Computed values

ZnGaN2 in P3m1, nonmagnetic calculation / r2SCAN / calculated density 5.50 g/cm3 / cohesion energy 3.75 eV/atom / electronic DOS g(EF) 0.088 per eV per atom
LaCu3O2(CO3) in P21/c / r2SCAN+rVV10 / calculated density 5.67 g/cm3 / energy above the lowest-energy combination of other phases 58 meV atom⁻¹ / cohesion energy 5.53 eV/atom
CrTiF8 in P21 / r2SCAN+U+rVV10 / calculated density 3.53 g/cm3 / energy above the lowest-energy combination of other phases -2 meV atom⁻¹
B2O2S in P-1 / r2SCAN / calculated density 1.92 g/cm3 / energy above the lowest-energy combination of other phases 22 meV atom⁻¹ / cohesion energy 6.04 eV/atom
Pd2SnBi2 in Pnnm / r2SCAN+rVV10 / calculated density 10.82 g/cm3 / energy above the lowest-energy combination of other phases 24 meV atom⁻¹ / cohesion energy 3.81 eV/atom / electronic DOS g(EF) 0.40 per eV per atom
Sr3SnO4 in P21/m / r2SCAN / calculated density 5.35 g/cm3 / energy above the lowest-energy combination of other phases 66 meV atom⁻¹ / cohesion energy 5.08 eV/atom
Co2O3 in Pbcn / r2SCAN / calculated density 6.76 g/cm3 / energy above the lowest-energy combination of other phases 43 meV atom⁻¹ / cohesion energy 4.88 eV/atom; vs expt.: Co2O3 (phase not stated): density 5.18 g/cm³ (given as specific gravity)
TiSn3Sb5 in C2/m / r2SCAN+rVV10 / calculated density 7.07 g/cm3 / energy above the lowest-energy combination of other phases 61 meV atom⁻¹ / cohesion energy 3.35 eV/atom / electronic DOS g(EF) 0.37 per eV per atom
BaAuInO4 in P-4 / r2SCAN / calculated density 7.63 g/cm3 / energy above the lowest-energy combination of other phases 74 meV atom⁻¹ / cohesion energy 4.37 eV/atom
Ti7FeC6N2 in Fm-3m / r2SCAN / calculated density 5.25 g/cm3 / energy above the lowest-energy combination of other phases 125 meV atom⁻¹ / cohesion energy 6.80 eV/atom / electronic DOS g(EF) 0.27 per eV per atom
Sc4BN5 in P21 / r2SCAN / calculated density 4.01 g/cm3 / energy above the lowest-energy combination of other phases 40 meV atom⁻¹ / cohesion energy 6.60 eV/atom
Ba2GeTe2Se2 in P21/m / r2SCAN+rVV10 / calculated density 5.32 g/cm3 / energy above the lowest-energy combination of other phases -10 meV atom⁻¹ / cohesion energy 4.14 eV/atom
BaTeO2(SO4) in P21 / r2SCAN / calculated density 4.11 g/cm3 / energy above the lowest-energy combination of other phases 93 meV atom⁻¹ / cohesion energy 4.59 eV/atom
TaMo2O6 in P-421m / r2SCAN+U / calculated density 7.30 g/cm3 / energy above the lowest-energy combination of other phases 5 meV atom⁻¹
CaNb6Ga in Pmma / r2SCAN / calculated density 6.97 g/cm3 / energy above the lowest-energy combination of other phases 46 meV atom⁻¹ / cohesion energy 5.54 eV/atom / electronic DOS g(EF) 1.15 per eV per atom
B2O3 in P3121, nonmagnetic calculation / r2SCAN+rVV10 / calculated density 1.72 g/cm3 / cohesion energy 6.73 eV/atom; vs expt.: B2O3 (amorphous): density 1.85 g/cm³ (glass); B2O3 (phase not stated): cohesive energy 6.467 eV per atom (heats of formation)
YIrB in P21/c / r2SCAN / calculated density 9.66 g/cm3 / energy above the lowest-energy combination of other phases 21 meV atom⁻¹ / cohesion energy 6.62 eV/atom / electronic DOS g(EF) 0.34 per eV per atom
Cu2ZrRuO6 in C2/m / r2SCAN / calculated density 5.60 g/cm3 / energy above the lowest-energy combination of other phases 315 meV atom⁻¹ / cohesion energy 5.16 eV/atom / electronic DOS g(EF) 0.43 per eV per atom
AlZr2Se6 in P21/m / r2SCAN+rVV10 / calculated density 4.70 g/cm3 / energy above the lowest-energy combination of other phases 33 meV atom⁻¹ / cohesion energy 4.85 eV/atom
BiSnCl5 in P21/c / r2SCAN / calculated density 3.92 g/cm3 / energy above the lowest-energy combination of other phases 0 meV atom⁻¹ / cohesion energy 2.87 eV/atom
PtInSi2 in P21/m / r2SCAN / calculated density 8.01 g/cm3 / energy above the lowest-energy combination of other phases 49 meV atom⁻¹ / cohesion energy 4.71 eV/atom / electronic DOS g(EF) 0.23 per eV per atom
Ba4TiIr2O12 in R-3m / r2SCAN / calculated density 6.82 g/cm3 / energy above the lowest-energy combination of other phases 66 meV atom⁻¹ / cohesion energy 5.46 eV/atom
GaSi in F-43m / r2SCAN / calculated density 3.70 g/cm3 / energy above the lowest-energy combination of other phases 322 meV atom⁻¹ / cohesion energy 3.43 eV/atom / electronic DOS g(EF) 0.56 per eV per atom
Ga2GeSb in I4/mmm / r2SCAN+rVV10 / calculated density 6.49 g/cm3 / energy above the lowest-energy combination of other phases 302 meV atom⁻¹ / cohesion energy 3.03 eV/atom / electronic DOS g(EF) 0.45 per eV per atom